First-principles data

| formula | system | theory | remark | core-level Ga 2p binding-energy shift (relative to its element's mean in the defect-free film) [eV] |
|---|---|---|---|---|
| amorphous-phase InGaZnO₄ | Ga atom (neighbours O at 1.91, 1.93, 1.96 and 2.17 Å; H at 1.67 Å; nearest metal Ga at 3.10 Å; 1.67 Å from the defect) at an O vacancy holding one H (charge +1; as H on metal; the missing O was bonded to 1 In, 1 Ga and 1 Zn; nearest metals Ga at 2.0 Å, In at 2.3 Å, Zn at 2.5 Å, Ga at 2.8 Å and Ga at 3.2 Å) | r²SCAN ΔSCF | not checked against measurements; a learned potential made the glass; without the cell's charged background, about 0.2 eV higher per unit of positive charge | 0.52 |